Calculated properties

Within rev-vdW-DF2, the reaction P2* → 2 P* on Ru/Si-terminated CsCl-type RuSi(110) (remark: not checked against measurements) is found to have a reaction energy (each species adsorbed separately) of 0.05 eV.

an unsupported (100) nanosheet comprising 6 cationic layers of orthorhombic Pbcn-HfO2 (planes indexed in a 4.9 × 5.7 × 5.2 Å lattice, strained by +3% along both in-plane axes, bare surfaces) was studied in HSE06 on r2SCAN+rVV10 geometries (remark: not checked against measurements; the k-mesh can miss a band edge), where its ionisation energy (mean of both faces) equals 8.62 eV, its electron affinity (mean of both faces) equals 2.76 eV and its calculated band gap (counting any surface states) equals 5.9 eV.

Interstitial Na in alpha-SnO (space group P4/nmm) (with the pure elements as reservoirs) was studied in HSE (remark: an unsure finite-size correction; a lower state may be missing; not checked against measurements), where its formation energy with Fermi level in mid gap equals 1.29 eV, its most stable charge with Fermi level in mid gap equals 1 e and its formation energy with Fermi level at valence band top (charge +1) equals 1.12 eV.

an O vacancy in amorphous InGaZnO4 (mean over O sites bonded to 1 Ga + 3 Zn) was studied in r²SCAN (remark: a learned potential made the glass; not checked against measurements), where its energy relative to the average O site (charge +2) equals -0.08 eV.

Within optB88-vdW//rev-vdW-DF2, the splitting of adsorbed MoCl4 into adsorbed MoCl3 and one chlorine adatom on the silicon-terminated (10-11) plane of hexagonal MoSi2 (remark: the same calculation in rev-vdW-DF2 missed its lab check; the surface itself rearranges; the barrier may be too low, as DFT didn't follow the whole path) is found to have an activation barrier from the adsorbed reactant of 0.01 eV and an energy of the transition state relative to the gas-phase reactant of -2.42 eV.

Within PBEsol + defect scattering theory, a Cu dopant on a Rh site in rhodium silicide RhSi (space group Pnma) (remark: not checked against measurements; only the initial slope, as a whole at.% may add far less) is found to have a residual resistivity in the dilute limit (averaged over directions) of 89.4 μΩ cm per at.%.

A Zn atom (bonded to 5 O at 1.98 to 2.43 Å) in a-InGaZnO (In:Ga:Zn = 5:1:6) (quenched, defect-free, sample ID 2) was studied in r2SCAN with semicore states (remark: such values missed their lab check; a learned potential made the glass), where its quadrupole coupling C_Q of ⁶⁷Zn equals -16.7 MHz.

Pinacolborane adsorbed on methyl-functionalized amorphous SiO2 (model of SiOCH) with 2.8 Si-CH3/nm² and 1.4 OH/nm² (1.45 nm² periodic slab, gas held at 10 Pa) was studied in transition-state theory on r2SCAN+rVV10 (remark: not checked against measurements; one patch of a glass that a learned potential made; the slab may have a lower form), where its log10 of the equilibrium fractional coverage by the intact molecule, ignoring reactions (250 °C) equals -6.7.

an isolated slab with 6 metal-atom layers built from bulk ferroelectric Pca21 Hf0.5Zr0.5O2 in the (010) orientation (polar c axis, alternating Hf and Zr planes, under -1.5% biaxial strain, clean surfaces) was studied in HSE06 on r2SCAN+rVV10 geometries (remark: not checked against measurements), where its surface energy (mean of both faces, relative to the equally strained crystal) equals 1.9 J/m², its energy relative to the bulk monoclinic (P21/c) phase without strain equals 595.6 meV per cation, its energy of the equally strained crystal that it was cut from relative to the bulk monoclinic (P21/c) phase without strain equals 86.9 meV per cation and its magnitude of the difference between its faces' vacuum levels equals 0.00 eV.

The etch step (*Ge)2GeF2 + HF(g) → (*Ge)GeF3 + *GeH (HF breaking the Ge-Ge back bond; once the site has reacted with 1 HF) on Si0.5Ge0.5(100)-(2×1), with one H on each dimer atom (1.22 nm² cell) was studied in r2SCAN+rVV10 (remark: one random arrangement of the alloy), where its zero-point correction to the activation barrier (from the adsorbed state) equals -0.15 eV, its zero-point correction to the transition-state energy (relative to the separated reactants) equals -0.07 eV, its zero-point correction to the adsorption energy before reaction equals 0.08 eV and its zero-point correction to the reaction energy (from the separated reactants to the product) equals 0.01 eV.

Within transition-state theory on r2SCAN+rVV10, the reaction Si-N + HCl → Si-Cl + H-N of one molecule with one Si-N bond in amorphous SiOCN with 11% H (modelled as Si40O40N18C10H14) (at one 1.81 Å bond picked as typical, with the attacked Si bonded to 2 O and 2 N, and the leaving N to 3 Si at angles of 106° and 127° to the bond) (remark: not checked against measurements; the glass is a bond-switching model; rough, as the saddle's unstable mode wasn't resolved; no tunnelling or back reaction) is found to have a log10 of the prefactor in s⁻¹ (including the zero-point term, 900 °C) of 11.9.

Ge-doped antipolar o-Hf0.5Zr0.5O2 (Pbca) with Ge on 3.12% of cation sites and 1.56% of O sites vacant without charge compensation (stress-free, Zr16Hf15GeO63 SQS supercell, one configuration) was studied in LDA (remark: not checked against measurements), where its shortest edge of the pseudocubic cell equals 4.963 Å, its middle edge of the pseudocubic cell equals 5.031 Å and its longest edge of the pseudocubic cell equals 5.200 Å.

tetragonal (P42/nmc) Hf0.5Zr0.5O2 with Y on 6.25% of the cation sites and Ta on 6.25% of the cation sites (stress-free, one quasi-random Hf14Zr14Y2Ta2O64 cell) was studied in r2SCAN+rVV10 (remark: this method missed its lab check), where its energy relative to the polar Pca21 phase equals 37.5 meV per formula unit.

the electron-attachment-induced cleavage of vapor-phase B(GeH3)Cl2 into neutral B(GeH3)Cl and the atomic chlorine anion was studied in PBE0-D3(BJ)//ωB97X-D3(BJ) (remark: not checked against measurements), where its thermochemical threshold energy at 0 K equals 1.51 eV.

Within LAK + Landauer transport, the asymmetric 50.1° grain boundary (2 -3 0)/(-2 8 -7) (Σ39) in CsCl-type IrAl (remark: the same calculation in r2SCAN missed its lab check on pure metals' clean boundaries; may not be converged) is found to have a specific resistance of 10.6 fΩ m², a mean electron reflection probability (incident from the (2 -3 0) grain) of 75.2 %, a mean electron reflection probability (incident from the (-2 8 -7) grain) of 74.9 % and a Landauer conductance per area of 0.07049 ×10¹⁵ S/m².

Within a collision-limit estimate on ωB97M-V//PBE0-D3(BJ), the gas-phase reaction ScCp2(OSiMe3) → ScCp2 + OSiMe3 (remark: not checked against measurements; unsure, as CCSD(T) disagrees) is found to have a log10 of an upper bound on the high-pressure rate constant in s⁻¹ (200 °C) of -36.4, a log10 of an upper bound on the high-pressure rate constant in s⁻¹ (300 °C) of -26.5 and a log10 of an upper bound on the high-pressure rate constant in s⁻¹ (400 °C) of -19.6.

Within r²SCAN, a Zn atom (bonded to 4 O; 3.53 Å from the defect) at an O vacancy holding one H (charge +1; as H on metal; the missing O was bonded to 1 In, 1 Ga and 1 Zn; nearest metals Ga at 1.8 Å, In at 2.3 Å, Zn at 2.6 Å, Ga at 3.3 Å and Zn at 3.5 Å) in amorphous In-Ga-Zn oxide (In:Ga:Zn = 2:1:1) (remark: such values missed their lab check; a learned potential made the glass) is found to have a quadrupole coupling C_Q of ⁶⁷Zn of -37.9 MHz and a field-gradient asymmetry η of 0.12.

gaseous TaH2F (name: fluorodihydridotantalum) was studied in binary-encounter-Bethe (BEB) theory on Hartree-Fock orbitals with an ωB97M-V threshold (remark: not checked against measurements; Hartree-Fock's electronic state may differ from DFT's), where its total electron-impact ionization cross section at 10 eV equals 0.362 Å², its total electron-impact ionization cross section at 12 eV equals 0.779 Å², its total electron-impact ionization cross section at 15 eV equals 1.82 Å², its total electron-impact ionization cross section at 20 eV equals 3.35 Å², its total electron-impact ionization cross section at 30 eV equals 5.36 Å² and its total electron-impact ionization cross section at 50 eV equals 6.69 Å².

Within PBE0-D3(BJ)/SMD//B3LYP-D4, aqueous Si–Si hydrolysis of the silicon model cluster SiH2F–SiH3 (3 additional explicit water molecules, pure water, associative mechanism) (remark: this method missed its lab check; the vibrations don't confirm a saddle) is found to have a Gibbs energy of the second transition state relative to the separated reactants (Si-Si breaks, 25 °C) of 89.1 kJ/mol.

Within r2SCAN+rVV10, a wurtzite-phase GaN(0001) film with top and bottom WSi2(110) electrodes shorted together (8 cation planes thick, tetragonal WSi2 strained to fit the film, abrupt single-domain model) (remark: not checked against measurements; the electrode is strained by up to 6.1%; an electrode reconstructed) is found to have an out-of-plane zero-field polarization of the structure in the film's middle (counted from the layered hexagonal structure) of 135.8 μC/cm², an electric displacement field in the film's middle of 138.4 μC/cm² and an out-of-plane strain in the film's middle (relative to the bulk at the same in-plane lattice) of 0.0 %.

Ge-site P-doped Si3Ge (P-4m2, P/(P+Ge) = 1.56%, N_P = 1.9×10²⁰ cm⁻³) (neutral dopants arranged periodically in an ordered alloy, fixed undoped r2SCAN cell, without spin-orbit interaction) was studied in r²SCAN (remark: not checked against measurements; the sampled k-points may miss some valleys), where its Fermi level above the conduction band edge (undoped host with as many electrons in jellium) equals 0.225 eV.

the elementary step SiF2I2* + * → SiFI2* + F* on CoSi2(111) with Si termination was studied in r2SCAN+rVV10//rev-vdW-DF2 (remark: the same calculation in rev-vdW-DF2 missed its lab check; the path may rise further; only an estimate, as no saddle converged), where its activation barrier from the adsorbed reactant equals 0.97 eV and its energy of the transition state relative to the gas-phase reactant equals 0.47 eV.

Within transition-state theory on r2SCAN+rVV10, one N2 molecule in FSG dielectric (SiOF) with [F] = 7 at.% (Si36F8O68) (bottleneck geometry for a single cell: centre to nearest atom of the empty glass 2.2 Å, ring composition 7 Si and 7 O, shortest guest–glass separation N···O 2.55 Å) (remark: not checked against measurements; the glass is a bond-switching model; uncertain by an order of magnitude or more; a real film may be far more permeable) is found to have a log10 of the permeability in mol/(m s Pa) (that cell's, dilute gas, 25 °C) of -27.3, a log10 of the permeability in mol/(m s Pa) (that cell's, dilute gas, 200 °C) of -22.8, a log10 of the permeability in mol/(m s Pa) (that cell's, dilute gas, 400 °C) of -20.5 and a log10 of the permeability in mol/(m s Pa) (that cell's, dilute gas, 900 °C) of -18.0.

A surface Ru atom (bonded to 9 Ru, and to Hf of the adsorbate; level with the adsorbate-free surface's top heavy atom) beside intact adsorbed HfF4 on bare Ru(0001) surface (adsorption density 0.99 nm⁻²) was studied in r2SCAN ΔSCF on r2SCAN+rVV10 geometries (remark: its lab check passed, but had no case like this), where its core-level Ru 3d5/2 binding energy (from the Fermi level, calibrated to one measured line) equals 279.50 eV, its core-level Ru 3d5/2 binding-energy shift (relative to the substrate's own line) equals -0.49 eV, its initial-state part of the Ru 3d5/2 shift (relative to the substrate's own line) equals -0.54 eV and its final-state (screening) part of the Ru 3d5/2 shift (relative to the substrate's own line) equals 0.05 eV.

A Ga atom (bonded to 4 O; 3.82 Å from the defect) at interstitial H (charge +1; as a hydroxyl; nearest metals Ga at 2.3 Å, Zn at 2.5 Å, Ga at 2.5 Å, Ga at 2.5 Å and Zn at 2.8 Å) in amorphous In-Ga-Zn oxide (In:Ga:Zn = 1:4:1) was studied in HSE06 on r2SCAN geometries (remark: such values missed their lab check; a learned potential made the glass), where its quadrupole coupling C_Q of ⁷¹Ga equals 14.0 MHz.

A Ge–vacancy defect pair (Ge_Al–V_O) in alpha-Al2O3 (space group R-3c) (charge -2, spin 1/2, about C1 symmetry, nucleus: Al with 5 O at 1.87 to 2.05 Å, 2.34 Å from the atom with the most spin) was studied in r2SCAN on HSE06 geometries (remark: the isotropic part lacks core polarization), where its isotropic ²⁷Al hyperfine coupling a equals 30.6 MHz and its axial ²⁷Al hyperfine coupling b (A∥ = a + 2b) equals 3.99 MHz.

SiGe (F-43m) with Al on 3.12% of the Si sites (7.3×10²⁰ cm⁻³) (ordered alloy, periodic array of neutral dopants, at the undoped r2SCAN lattice, no spin-orbit coupling) was studied in r²SCAN (remark: the same calculation in HSE06 missed its lab check), where its calculated change in the band gap on doping (between the host-like band edges) equals -0.046 eV.

Within r²SCAN, Pca2₁ Hf0.5Zr0.5O2 with 25% Ce on the cation sites (σ = 0, Hf12Zr12Ce8O64 SQS (one configuration), homogeneous P reversal through Pbcm, O anions traversing the metal planes) (remark: the same calculation in r2SCAN+rVV10 missed its lab check; real films switch at far lower fields) is found to have an intrinsic coercive field from the path's steepest slope (forward) of 13.7 MV/cm and an intrinsic coercive field from the path's steepest slope (backward) of 14.0 MV/cm.

An N atom (bonded to 2 C and Ta; one of 3 alike) of gaseous (tert-butylimido)tris(ethylmethylamido)tantalum (Ta(NtBu)(NEtMe)3) (isolated-molecule calculation) was studied in PBEsol ΔSCF on r2SCAN+rVV10 geometries (remark: its lab check passed, but lacked some of these elements), where its core-level N 1s binding energy (from the vacuum level, calibrated to one measured line) equals 403.15 eV and its core-level N 1s binding-energy shift (relative to N bonded to 3 H in gaseous NH3) equals -2.37 eV.

wurtzite GaN doped with 8.33% B on the cation sites ((0001)-oriented film at +3% biaxial strain, single Ga44B4N48 special quasirandom structure, monodomain) was studied in GGA-PBEsol (remark: not checked against measurements), where its piezoelectric constant e33 equals 1.07 C/m², its piezoelectric constant e31 equals -0.11 C/m², its piezoelectric constant e15 equals -0.06 C/m² and its piezoelectric constant e31,f of a clamped film equals -0.38 C/m².

COH adsorbed on Mo/N-terminated β-Mo2N(001) was studied in r2SCAN+rVV10//rev-vdW-DF2 (remark: the same calculation in rev-vdW-DF2 missed its lab check), where its formation energy (against CH4(g), H2O(g) and H2(g)) equals 1.14 eV.

Within r2SCAN-D4//rev-vdW-DF2, the sublimation 1/2 Ga2(mmp)2(Me)4(s) → GaC7H17O2(g) (hypothetical molecular crystal isostructural with its indium counterpart, space group P21/c, 2 formula units per primitive cell) (remark: the same calculation in rev-vdW-DF2 missed its lab check on differences between like compounds) is found to have a static sublimation energy (no vibrations) of 127.8 kJ/mol and a sublimation enthalpy at 298 K of 121.5 kJ/mol.